Al1 Nb1 O8 Sr4 (P21/c) | r2SCAN | effective mass of electrons: 1.80 m0